First-principles data

Formula, Space group, Case, Method, Remark, "Highest filled level above the bulk valence band (over both cores, with a bulk gap of 3.51 eV) [eV]", "Lowest empty level above the bulk valence band (over both cores, with a bulk gap of 3.51 eV) [eV]"
SiC, "P6_3mc, no. 186", "negative Frank partial dislocation, polytype 4H, 1/4[0001] Burgers vector, ξ = ⟨11-20⟩, faulted plane (0001), minimum-energy core among those found, dipole supercell with 16 Å between cores", dielectric-dependent r2SCAN hybrid on r2SCAN geometries, the same calculation in HSE06 missed its lab check, 0.59, 2.59